First-principles data

Crystal; Space group; System; Method; Wire-grid extinction ratio at 365 nm [dB]; Wire-grid transmittance at 365 nm [%]
CuSb2Sm; P4/nmm, No. 129; gap: HSE06, wavelength: 365, period: 100, width: 30, height: 150; Meep, on PBEsol; 31.8; 68